compound; symmetry; system; method; remark; result
SnGe3Te4(100) slab; Pmn21, No. 31; top layer Ge2Te2, then SnGeTe2 and, on the other side, top layer SnGeTe2, then Ge2Te2; r2SCAN+rVV10; -; "γ_avg 0.31 J m-2; isotropic part of the mean tensile surface stress -0.1 N/m"
Th2O(PO4)2; Cmce; interstitial Li, in the growth that favours it most; r2SCAN with HSE06 band edges; further charges may be stable; defect formation energy at mid-gap 0.89 eV
In2ZnCu2S5; Cm, No. 8; neutral Vac_Cu, 2a site (0.2, 0, 0.2), Cu-rich conditions; r2SCAN; -; formation energy without structural relaxation 0.47 eV
SrO3; Aea2, No. 41; Vac_Sr; r2SCAN with HSE06 band edges; further charges may be stable; "no. of unpaired electrons for defect charge +1 3; no. of unpaired electrons for defect charge 0 2; no. of unpaired electrons for defect charge -1 1; no. of unpaired electrons for defect charge -2 0.00"
Hg3Rb2S4; Ibam, No. 72; S_i; r2SCAN+rVV10 with HSE06 band edges; -; "(+2/0) transition level above the valence band 0.80 eV; (+2/0) transition level below the conduction band 1.93 eV; (0/-2) transition level above the valence band 2.50 eV; (0/-2) transition level below the conduction band 0.23 eV"
CuYBaTe2Se; Cmcm, No. 63; Fe_Cu; r2SCAN+rVV10 with HSE06 band edges; -; "no. of unpaired electrons for defect charge +1 4; no. of unpaired electrons for defect charge 0 3"
Sr2TaMoO6; I4/m; (110) surface, ending in Sr2O2 over O, from the bulk band edges; r2SCAN+U; -; valence band maximum below the vacuum level 2.7 eV
RuBa2F8(010) slab; C2/m, No. 12; top layer 2 F, then Ba2RuF4, from the bulk band edges; HSE06; -; electron affinity (EA) 4.6 eV
Mo2SbS2; P21/m; neutral Sb vacancy, Sb-rich; r2SCAN; -; "formation energy without structural relaxation 2.15 eV; ΔM_tot 0.0 μ_B"
low-temperature germanium disulfide(100) slab; Fdd2, No. 43; top layer a half layer of Ge, then S; r2SCAN+rVV10; -; outward relaxation of surface Ge atoms relative to the slab center -1.07 Å
CsCl-type AlSc; -; dilute Y solute; r2SCAN; "it replaces Sc; with a chemical potential of -0.3 eV for the replaced atom"; solution energy E_sol (elemental solute reference) -0.03 eV
Zn3MgS4; P-43m, No. 215; Zn_S; HSE06; -; "(0/-1) acceptor level above the valence band 3.21 eV; (0/-1) acceptor level below the conduction band 0.36 eV"